DFT results

DD-r²SCAN gives the Vac_C defect in 4H-silicon carbide [P63mc, No. 186] (ground-state structure at each charge state q) (remark: not checked against measurements) a (+2/+1) thermodynamic transition level above the valence band edge of 1.78 eV, a d(ET − EV)/dp, +2/+1 level of -6 meV/GPa and a pressure coefficient of the (+2/+1) transition level relative to the conduction band, as depth below the CBM of 9 meV/GPa.
rev-vdW-DF2//r²SCAN+rVV10 gives HCl adsorbed on β-Si3N4(0001) with 6.0 OH and 6.0 NH per nm² (coverage 0.67 per nm², intact) (remark: not checked against measurements; the surface is metastable, as it has a lower form) a binding energy to the surface (negative if bound) of -0.33 eV.
HISS predicts that (H2)_i in amorphous In–Ga–Zn–O (In:Ga:Zn = 4:1:1) (mean over sites beside voids) (remark: a learned potential made the glass; not checked against measurements) has a smallest single-jump activation barrier for converting H2 into one metal-coordinated H and one OH (q = 0) of 0.60 eV and a minimum energy barrier for one H2 hop to another site at charge 0 of 0.94 eV.
LDA on PBEsol geometries gives antisite mixing between the sublattices of cubic OsAl [Pm-3m, No. 221] (long-range atomic order 0.75, ordered limit 1, random limit 0) (remark: run without spin, though such a defect may be magnetic) a DOS at EF of 0.57 states/(eV atom) and an excess energy per atom over the defect-free crystal of 0.114 eV atom⁻¹.
harmonic transition-state theory on r²SCAN+rVV10//rev-vdW-DF2 gives the reaction TiCpCl3* + AlCl2* → TiCpCl2* + AlCl3* on Al-terminated γ-TiAl(110) (remark: the same calculation in rev-vdW-DF2 missed its lab check on barriers; the energy of spin polarization is rev-vdW-DF2's; the program warned about an electronic state; the saddle is only one stage's, and another may be higher; a lower minimum lies just before the saddle; DFT didn't follow the whole path; the slab's lower magnetic state isn't used) a log10 of the forward rate constant in site⁻¹ s⁻¹ at 200 °C and unit coverages of 10.7, a log10 of the forward rate constant in site⁻¹ s⁻¹ at 300 °C and unit coverages of 11.0 and a log10 of the forward rate constant in site⁻¹ s⁻¹ at 400 °C and unit coverages of 11.1.
PBEsol gives (Zn, Zr)-codoped w-Al0.75Sc0.25N with Zn on 2.08% and Zr on 2.08% of cation sites (single-domain, fully relaxed Al34Sc12ZrZnN48 supercell, one special quasi-random structure) (remark: not checked against measurements) an e33 of 2.35 C/m², an e31 of -0.73 C/m², an e15 of -0.30 C/m² and a substrate-clamped piezoelectric coefficient (e31,f) of -2.09 C/m².
HSE06 gives Ga on Si's site next to a vacancy of Si in diamond cubic Si [Fd-3m] (net spin 0 μB at charge +1 and 1 μB at charge 0) (remark: such values missed their lab check) a free-to-bound emission linewidth at 0 K (electron capture in charge state +1) of 0.10 eV.
r²SCAN with HSE06 band edges gives the Zn_Ti defect in cubic perovskite STO (using elemental reference phases for the atomic chemical potentials) (remark: not checked against measurements) a formation energy for EF in the middle of the band gap of 7.09 eV and a defect charge state q (EF at midgap) of -2 e.
HSE06 + Boltzmann transport with a constant mean free path gives orthorhombic Ag2BiO3 [Pnna, No. 52] (structure optimized with r2SCAN, axes chosen so that c > b > a) (remark: the same calculation in r2SCAN missed its lab check; its Fermi surface is small, so slight doping could change this greatly; so anisotropic that a polycrystal's value can lie far from the mean) a weak-field ordinary Hall coefficient at 295 K with the magnetic field along the a axis of -650 ×10⁻¹⁰ m³/C, an initial slope dρ_H/dB of the ordinary Hall resistivity for B ∥ b at 295 K (negative if electron-like) of -379 ×10⁻¹⁰ m³/C, a low-field ordinary RH (295 K, H ∥ c) of 438 ×10⁻¹⁰ m³/C and a 295 K ordinary Hall coeff. (low field, avg. over directions, − for electrons, + for holes) of -197 ×10⁻¹⁰ m³/C.
r2SCAN gives the (Ga_Si–H_i) defect complex in low quartz (silica) (in the q = 0 charge state) a Bader atomic charge at a single Si site (distance to defect centre: 3.1 Å) of 3.25 e, a Bader atomic charge at a single O site (distance to defect centre: 3.2 Å) of -1.63 e, an O Bader charge averaged over 2 atoms located 3.4 Å from the center of the defect of -1.63 e, a Bader atomic charge at a single Si site (distance to defect centre: 3.4 Å) of 3.25 e, a Bader atomic charge at a single O site (distance to defect centre: 3.7 Å) of -1.63 e and a Bader atomic charge at a single Si site (distance to defect centre: 3.8 Å) of 3.25 e.
r²SCAN with semicore states gives an O atom (bonded to 1 In, 1 Ga and 1 Zn at 1.87 to 2.09 Å) in amorphous InGaZnO4 (defect-free, quenched sample 1) (remark: such values missed their lab check; a learned potential made the glass) a ¹⁷O quadrupolar coupling constant C_Q of 4.30 MHz.
transition-state theory on ωB97M(2)//PBE0-D3(BJ) predicts that the gas-phase reaction Mo(OEt)6 → MoH(OEt)5 + MeCHO (remark: not checked against measurements) has a log10(k∞/s⁻¹) at 200 °C of -7.6, a log10(k∞/s⁻¹) at 300 °C of -3.9 and a log10(k∞/s⁻¹) at 400 °C of -1.3.